First-principles data

- CoRu2(0001) surface in P-3m1, 18.9 Å film: r2SCAN density of states within about 0.2 eV of the Fermi level 1.180 states/eV per atom, spin polarisation near the Fermi level -12.72 %, largest spin moment on one atom 2.049 μB
- IrOSc3(10-10) surface in R-3c, 3.5 Å film: r2SCAN+D3(BJ)-ATM density of states within about 0.2 eV of the Fermi level 0.686 states/eV per atom
- MgPtSc(001) surface in Pnma, 4.1 Å film: HSE06 (remark: doubtful) density of states within about 0.2 eV of the Fermi level 0.474 states/eV per atom
- Cr8W(110) surface in I4/mmm, 12.1 Å film: PBEsol density of states within about 0.2 eV of the Fermi level 0.944 states/eV per atom
- FePt2Zr5(100) surface in Pbam, 7.2 Å film: HSE06 density of states within about 0.2 eV of the Fermi level 0.430 states/eV per atom
- Ca3RhSr(001) surface in P-1, 21.1 Å film: r2SCAN+SOC density of states within about 0.2 eV of the Fermi level 0.642 states/eV per atom
- Al2Ca4N(110) surface in I41/amd, 8.5 Å film: LDA density of states within about 0.2 eV of the Fermi level 0.462 states/eV per atom
- IrPt in I41/amd, (001) surface, 3.9 Å film: PBEsol (remark: doubtful) density of states within about 0.2 eV of the Fermi level 1.530 states/eV per atom